First-principles data

When the gas-phase reaction IrF6 → IrF5 + F is calculated with ωB97M-V//PBE0-D3(BJ) (remark: not checked against measurements), the bond dissociation enthalpy at 298 K is 284.7 kJ/mol, the Gibbs energy of reaction at 298 K and 1 bar is 233 kJ/mol, the Gibbs energy of reaction at 500 K and 1 bar is 198 kJ/mol and the Gibbs energy of reaction at 700 K and 1 bar is 164 kJ/mol.

We ran PBEsol on rescaled r2SCAN geometries on a freestanding [100]-oriented nanowire, 0.48 nm in diameter, of Mo₃Al intermetallic [Pm3̄n] (6 atoms per unit cell, composition Al₂Mo₄) (remark: this method missed its lab check on elements' work functions) and found that its work function is 3.94 eV.

When polar orthorhombic (Pca21) ZrO₂ with Sc on 6.25% of the cation sites and compensating vacancies on 1.56% of the O sites ((001) film, in-plane biaxial strain +2%, a single quasi-random Zr₃₀Sc₂O₆₃ configuration) is calculated with PBEsol (remark: not checked against measurements), the mean static permittivity (at fixed strain) is 28.7, the static permittivity normal to the film (at fixed strain) is 29.9, the mean optical permittivity is 5.45, the static permittivity along the long axis a (at fixed strain) is 23.7, the static permittivity along b (at fixed strain) is 32.4 and the static permittivity along the polar axis c (at fixed strain) is 29.9.

We ran LDA on wurtzite AlN co-doped with Be (8.33% of cation sites) and Ti (8.33% of cation sites) (zero external stress, random alloy modelled by one Al₄₀Be₄Ti₄N₄₈ SQS) (remark: not checked against measurements) and found that its lattice constant a is 3.090 Å and its lattice constant c is 4.892 Å.

When the Kr + Lu system (two neutral atoms in free space) (lowest state found, referenced to the free atoms) is calculated with scalar-relativistic CCSD(T) (remark: not checked against measurements), the interaction energy (1.2 Å apart) is 95.39 eV, the interaction energy (1.3 Å apart) is 65.23 eV, the interaction energy (1.4 Å apart) is 45.03 eV, the interaction energy (1.5 Å apart) is 31.43 eV, the interaction energy (1.6 Å apart) is 22.08 eV and the interaction energy (1.8 Å apart) is 10.97 eV.

When the tetragonal (P42/nmc) phase of ZrO₂ doped with Ba on 3.12% of cation sites, with 1.56% of the O sites vacant for charge compensation (film constrained in plane to the (001) net of the polar phase, biaxially strained by -2%, own lowest-energy orientation, alloy modeled by one Zr₃₁BaO₆₃ SQS) is calculated with HSE06 on r2SCAN+rVV10 geometries (remark: not checked against measurements), the highest filled level relative to the polar Pca21 film's (aligned at the anions) is -0.05 eV and the lowest empty level relative to the polar Pca21 film's (aligned at the anions) is 0.11 eV.

We ran HSE06-D3//r2SCAN+rVV10 on HCOOH on F-terminated wurtzite ZnO(101̄0), 11.9 F per nm² (non-dissociative adsorption, θ = 0.75 nm⁻²) (remark: not checked against measurements; the surface is metastable, as it has a lower form; at best metastable, as a reacted form is lower in r2SCAN+rVV10) and found that its adsorption energy (negative if bound) is -1.03 eV.

We ran rev-vdW-DF2 on the reaction Ni(Me-amd)* + H* → Ni* + HMe-amd* on Ni(111) (HMe-amd: N,N'-dimethylacetamidine, Me-amd: N,N'-dimethylacetamidinate) (remark: this method puts whole depositions too far uphill) and found that its reaction energy (each species adsorbed separately) is 0.47 eV.

We ran HSE06-D3(BJ)//r2SCAN+rVV10 on the etch step (*Ge)SiF3 + HF(g) → *GeH + SiF4(g) (HF breaking the last Si-Ge back bond; once the site has reacted with 2 HF) on Si₀.₅Ge₀.₅(100)-(2×1) with its dimer atoms each bearing one H (initial bond lengths at one Si site: Si–F 1.58, 1.59, 1.59 Å, Si–Ge 2.37 Å, cell area 1.22 nm²) (remark: r2SCAN+rVV10 missed its lab check on barriers; one random arrangement of the alloy) and found that its activation barrier (from the adsorbed state) is 1.60 eV, its transition-state energy (relative to the separated reactants) is 1.37 eV and its reverse barrier (from the adsorbed products) is 2.80 eV.

We ran rev-vdW-DF2 with HSE06 band edges on Er on Al's site in α-Al2O3 [R-3c] (with the pure elements as reservoirs) (remark: the guest's 4f shell is frozen; not checked against measurements) and found that its formation energy with Fermi level in mid gap is 1.39 eV and its most stable charge with Fermi level in mid gap is 0.00 e.

When the etch step (*N)2(*NH)Si(OH) + HCl(g) → (*N)2SiCl(OH)···*NH2 (HCl adding across the Si-N back bond (to *NH)) on NH₂/NH-terminated β-Si₃N₄(0001) (6.0 NH₂/nm², 6.0 NH/nm²) (1.50 nm² surface cell) is calculated with r2SCAN+rVV10 (remark: not checked against measurements), the adsorption energy before reaction (negative if bound) is -0.60 eV.

When the conversion of adsorbed C₂H₂ and adsorbed oxygen into adsorbed CHC and adsorbed OH on W(110) is calculated with r2SCAN+rVV10//rev-vdW-DF2 (remark: the same calculation in rev-vdW-DF2 missed its lab check), the activation barrier from the separately adsorbed reactants is 2.02 eV.

When the gas-phase dissociative ionization e⁻ + SiMe3(OMe) → SiMe2(OMe)⁺ + CH3 + 2 e⁻ is calculated with r2SCAN-D4//ωB97X-D3(BJ) (remark: not checked against measurements), the thermochemical threshold energy at 0 K is 9.73 eV.

We ran ωB97M-V//ωB97X-D3(BJ) on gaseous TeOF3⁺ (cation of: trifluorooxotellurium) (remark: a ground state's spin is unsure) and found that its ground-state spin multiplicity is 3.

We ran PBEsol on HSE06 geometries on substitutional Mg in diamond cubic Si [Fd3̄m] (charge 0, spin 1, about C3v symmetry, nucleus: Si with 4 Si at 2.34 to 2.36 Å, 5.78 Å from the atom with the most spin, mean of 3 alike) (remark: the isotropic part lacks core polarization) and found that its isotropic ²⁹Si hyperfine coupling a is -1.79 MHz and its axial ²⁹Si hyperfine coupling b (A∥ = a + 2b) is -0.56 MHz.

When a single Ru adatom on Ta(110) with Cr in a quarter of its top layer is calculated with PBEsol (remark: not checked against measurements; the added element's arrangement is assumed), the hopping diffusion barrier in the easiest direction is 1.312 eV and the barrier for exchange with a surface atom is 0.626 eV.